DFT results

With r2SCAN+rVV10, we obtain for Zr₂BrCl₃ [#187] an average electron effective mass of 0.85 m_0.
Calculations on NaSr3Mg8 [R3m] with DFT-r2SCAN yield a formation energy of -0.1 eV per atom.
Calculations on C₈H₇KO₂S [#14] with r2SCAN+rVV10 yield a shortest H–C bond length of 1.08 angstrom, a shortest C–O bond length of 1.24 angstrom, a shortest C–C bond length of 1.39 angstrom, a shortest C–S bond length of 1.72 angstrom and a shortest K–O bond length of 2.67 angstrom.
Calculations on LaMoN₃ [#161] with r2SCAN shifted to the HSE06 gap yield a n⊥c (λ = 589 nm) of 4.15 and a refractive index along the c axis at 589 nm of 3.34.
With r2SCAN+rVV10, we obtain for Ba₂Pd₃Bi₅ [#72] an average partial charge on barium by Bader partitioning of 1.27 e, an average partial charge on palladium by Bader partitioning of -0.64 e and an average partial charge on bismuth by Bader partitioning of -0.13 e.
Calculations on C₉H₁₀N₄S₂ [#2] with r2SCAN+rVV10 yield an average partial charge on carbon by Bader partitioning of 0.35 e, an average partial charge on hydrogen by Bader partitioning of 0.17 e, an average partial charge on nitrogen by Bader partitioning of -1.32 e and an average partial charge on sulfur by Bader partitioning of 0.23 e.
With DFT-r2SCAN, we obtain for Ti₂Zn₅Al [#55] an average partial charge on titanium by Bader partitioning of 1.18 e, an average partial charge on zinc by Bader partitioning of -0.50 e and an average partial charge on aluminum by Bader partitioning of 0.14 e.
With DFT-r2SCAN, we obtain for Hf₃Re₂Tl [#123] a volume-normalised absorption cross-section of a small spherical particle in water over 400–700 nm of 7.0 μm²/μm³ and a volume-normalised absorption cross-section of a small spherical particle in water over 700–1350 nm of 3.4 μm²/μm³.